| Formula | Space group | Case | Method | Remark | Result |
|---|---|---|---|---|---|
| Ga3AsBi2 | Cmc21, no. 36 | - | PET-OMat-S (machine-learned potential) | - | volume 30.2 Å³/atom |
| YIrP2 | I-4m2, no. 119 | - | TM | - | volume 17.8 Å³/atom |
| Ti3Mo3C4N2 | P4mm, no. 99 | - | DFT (LDA) | - | DOS within ~0.4 eV of EF 0.483 states/eV per atom |
| Zr4S2Te5Se | P1 | - | rVV10 | doubtful: it relaxed to a cell whose proportions differ from the given one's by over 8% | E_form -1.11 eV/atom |
| MgBr2 (magnesium bromide) | R-3m, no. 166 | - | r²SCAN+D3(BJ) | without LO-TO splitting | maximum zone-center phonon frequency (no LO-TO splitting) 304 1/cm |
| Sc4NS3 | Cmmm, no. 65 | - | optB88-vdW | - | volume 16.2 Å³/atom |
| KLaS2 (potassium lanthanum sulfide) | P63/mmc, no. 194 | - | DFT-PBEsol | - | low-frequency dielectric constant 12.6 |
| CoGa2Se4 | I-42m | +1.5% biaxial strain in the (001) plane | DFT-PBEsol | - | net magnetic moment μ 0.00 Bohr magnetons per atom |
| Co2Pt8ZnCd | I4/mmm, no. 139 | - | DFT (r2SCAN) | - | ρ 17.45 g cm⁻³; nearest-neighbor distance averaged over all atoms 2.695 Å; unit cell dimension a 3.909 Å; c-axis length 23.13 Å; Zn–neighbour distance averaged over the 12 closest atoms 2.771 Å; Cd–neighbour distance averaged over the 12 closest atoms 2.771 Å |
| SrAg2Al2 | I4/mmm | - | DFT-PBEsol | - | computed E_gap 0.00 eV |
| Sb2ScAlO6 | R3m, no. 160 | - | AM05 | - | average high-frequency dielectric constant 4.870; zero-frequency electronic refractive index (directional average) 2.207; birefringence (ne − no) -0.111 |
| NiGe2 | Fm-3m | - | DFT (LDA) | - | frequency of the lowest Γ-point optical mode (negative values denote imaginary frequencies) 185.2 1/cm |